S-substituted reconstructed clean monoclinic HfO$_2$(001), with 8.5 S per nm² on O sites, recoil ejection of Hf from the surface, kick along the outward normal to the Hf atom, which has 2 Hf-O and 4 Hf-S bonds to the surface and lies 1.38 Å below the highest atom, 1.06 nm² cell at 0 K by r²SCAN+rVV10 on r²SCAN geometries (remark: not checked against measurements) -> frozen-atom removal energy (to take neutral Hf far away with every atom frozen) 18.34 eV
zinc-blende CSi, Si-site Co (Co$_\text{Si}$), 3C polytype, charge -2, spin 3/2, about Td symmetry, nucleus: Co with 4 C at 2.02 Å, part of the defect and with the most spin by DD-PBE0 on HSE06 geometries (remark: transition-metal guests' couplings missed their lab check; the orbital term is left out, and may be large) -> isotropic ⁵⁹Co hyperfine coupling a -74.6 MHz, axial ⁵⁹Co hyperfine coupling b (A∥ = a + 2b) 0.00 MHz